Computed values

According to GGA-PBEsol, Mn2GaAlGe2 (manganese gallium aluminum germanide) in P4mm, No. 99 (-2.4% isotropic strain within the (110) plane) has a lattice constant a of 3.873 Å, a lattice constant c of 5.653 Å, a density of 6.897 g/cm³, a mean distance to the nearest neighbour of 2.468 Å, a shortest distance from Ge to its first shell of neighbours of 2.457 Å and a longest distance from Ge to its first shell of neighbours of 2.802 Å.
At the GGA-PBEsol level, palladium diselenide in Pa-3, No. 205 (pressurized to 3 GPa) shows a lattice constant a of 6.091 Å, a density of 7.771 g/cm³ and a mean distance to the nearest neighbour of 2.499 Å. Experimentally, PdSe2 (distorted pyrite-type orthorhombic, Pbca) at ambient pressure has a density of 6.77 g/cm³.
According to GGA-PBEsol, intermetallic WFe in Cmmm, No. 65 (-3.6% isotropic strain within the (001) plane) has a lattice constant a of 3.016 Å, a lattice constant b of 4.037 Å, a lattice constant c of 4.204 Å, a density of 15.55 g/cm³, a mean distance to the nearest neighbour of 2.520 Å and a shortest distance from W to its first shell of neighbours of 2.520 Å.
According to PBE+D3(BJ), Sn3PtS8 (tin platinum sulfide) in C2/m, No. 12 has a lattice constant a of 23.22 Å, a lattice constant b of 3.642 Å, a lattice constant c of 6.299 Å, a density of 5.229 g/cm³, a mean distance to the nearest neighbour of 2.502 Å and a β of the conventional cell of 105.6 °.
At the PBE+U level, intermetallic Mg7Dy10Eu3Fe4 in R3m, No. 160 shows a lattice constant a of 9.528 Å and a lattice constant c of 24.39 Å.
According to GGA-PBEsol, high tridymite (silicon(IV) oxide) (+2.4% isotropic strain within the (0001) plane) has a lattice constant a of 5.386 Å, a lattice constant c of 8.437 Å, a density of 1.883 g/cm³, a mean distance to the nearest neighbour of 1.622 Å, a shortest distance from Si to its first shell of neighbours of 1.611 Å and a longest distance from Si to its first shell of neighbours of 1.633 Å. In the lab, unstrained SiO2 (high tridymite, P63/mmc) shows a = 5.03, c = 8.22 Å (high-temperature form) and a density of 2.2 g/cm³ (high-temperature form).
According to GGA-PBE, Mg2Mn2B (magnesium manganese boride) in Cmcm, No. 63 has a lattice constant a of 2.910 Å, a lattice constant b of 27.92 Å and a lattice constant c of 10.22 Å.
At the PBE+U level, Sr2Pr2Fe4O11 (strontium praseodymium iron oxide) in Cmmm, No. 65 shows a lattice constant a of 7.972 Å, a lattice constant b of 15.67 Å and a lattice constant c of 3.901 Å.
At the PBE+U level, NaAgCoO2 (sodium silver cobalt oxide) in C2/m, No. 12 shows a lattice constant a of 13.11 Å, a lattice constant b of 3.274 Å, a lattice constant c of 8.376 Å and a β of the conventional cell of 128.0 °.
According to GGA-PBEsol, ferroelectric orthorhombic hafnium(IV) oxide (-1.2% isotropic strain within the (001) plane) has a lattice constant a of 5.142 Å, a lattice constant b of 4.938 Å, a lattice constant c of 5.062 Å, a density of 10.88 g/cm³, a mean distance to the nearest neighbour of 2.044 Å and a shortest distance from Hf to its first shell of neighbours of 2.014 Å. As measured, unstrained HfO2 (phase not stated) has a density of 10.2 g/cm³.
At the GGA-PBEsol level, SnSi4Ge5 in I-4m2, No. 119 (under uniaxial strain of +2% in the [001] direction) shows a lattice constant a of 3.972 Å, a lattice constant c of 28.82 Å, a density of 4.339 g/cm³, a mean distance to the nearest neighbour of 2.436 Å, a shortest distance from Ge to its first shell of neighbours of 2.412 Å and a longest distance from Ge to its first shell of neighbours of 2.593 Å.
According to GGA-PBE, Ti2HgN2 in P4mm has a lattice constant a of 3.908 Å, a density of 6.317 g/cm³ and a mean distance to the nearest neighbour of 2.098 Å.
At the PBE+D3(BJ) level, AlBN2 in P3m1, No. 156 shows a lattice constant a of 2.736 Å, a lattice constant c of 22.07 Å, a density of 3.055 g/cm³ and a mean distance to the nearest neighbour of 1.659 Å.
At the GGA-PBEsol level, Zn2SSe in P3m1, No. 156 shows a lattice constant a of 3.882 Å, a lattice constant c of 19.08 Å, a density of 4.838 g/cm³, a mean distance to the nearest neighbour of 2.349 Å, a shortest distance from Se to its first shell of neighbours of 2.409 Å and a longest distance from Se to its first shell of neighbours of 2.446 Å.
At the GGA-PBE level, Au2BiSbS4 in Cc, No. 9 shows a lattice constant a of 18.83 Å, a lattice constant b of 4.214 Å, a lattice constant c of 14.26 Å, a density of 5.209 g/cm³, a mean distance to the nearest neighbour of 2.395 Å and a β of the conventional cell of 106.0 °.
At the GGA-PBEsol level, Sr3AsSb in Pm-3m, No. 221 shows a lattice constant a of 5.756 Å, a density of 4.001 g/cm³, a mean distance to the nearest neighbour of 3.117 Å, a shortest distance from Sb to its first shell of neighbours of 4.070 Å and a longest distance from Sb to its first shell of neighbours of 4.070 Å.
According to GGA-PBE, intermetallic CoPtPdZn in Pmm2, No. 25 (+1% isotropic strain within the (100) plane) has a lattice constant a of 2.765 Å, a lattice constant b of 3.654 Å, a lattice constant c of 5.628 Å, a density of 12.43 g/cm³, a mean distance to the nearest neighbour of 2.660 Å and a shortest distance from Pd to its first shell of neighbours of 2.685 Å.
According to GGA-PBEsol, Li2CoMn3O8 in R3m (-0.5% biaxial strain in the (0001) plane) has a lattice constant a of 5.663 Å, a lattice constant c of 14.15 Å, a density of 4.633 g/cm³, a mean distance to the nearest neighbour of 1.882 Å, a shortest distance from Co to its first shell of neighbours of 1.869 Å and a longest distance from Co to its first shell of neighbours of 1.943 Å.
At the r²SCAN level, YAl5N6 (yttrium aluminum nitride) in P-3m1, No. 164 shows a lattice constant a of 2.964 Å, a lattice constant c of 14.57 Å, a density of 4.613 g/cm³, a mean distance to the nearest neighbour of 2.077 Å, a shortest distance from N to its first shell of neighbours of 2.042 Å and a longest distance from N to its first shell of neighbours of 2.296 Å.
At the GGA-PBEsol level, Sc5AlN6 (scandium aluminum nitride) in P2/m, No. 10 (under uniaxial strain of -2% in the [001] direction) shows a lattice constant a of 5.434 Å, a lattice constant b of 3.132 Å, a lattice constant c of 7.486 Å, a density of 4.377 g/cm³, a mean distance to the nearest neighbour of 2.176 Å and a shortest distance from N to its first shell of neighbours of 2.129 Å.
According to PBE+U, MnPdP2O7 in C2/c, No. 15 has a lattice constant a of 13.41 Å, a lattice constant b of 5.309 Å, a lattice constant c of 8.986 Å and a β of the conventional cell of 102.1 °.
According to GGA-PBE, TaNbC2 in P-6 (at 8 GPa) has a lattice constant a of 5.231 Å, a lattice constant c of 5.992 Å, a density of 10.45 g/cm³, a mean distance to the nearest neighbour of 2.151 Å, a shortest distance from Nb to its first shell of neighbours of 2.139 Å and a longest distance from Nb to its first shell of neighbours of 2.180 Å.
At the GGA-PBEsol level, intermetallic TiTaCo2Al8 in Imm2, No. 44 shows a lattice constant a of 4.050 Å, a lattice constant b of 6.836 Å, a lattice constant c of 12.37 Å, a density of 5.457 g/cm³, a mean distance to the nearest neighbour of 2.573 Å and a shortest distance from Ti to its first shell of neighbours of 2.636 Å.
At the r²SCAN level, intermetallic Hf2Rh in I4/mcm, No. 140 shows a lattice constant a of 6.401 Å, a lattice constant c of 5.663 Å, a density of 13.17 g/cm³, a mean distance to the nearest neighbour of 2.762 Å, a shortest distance from Rh to its first shell of neighbours of 2.762 Å and a longest distance from Rh to its first shell of neighbours of 2.831 Å.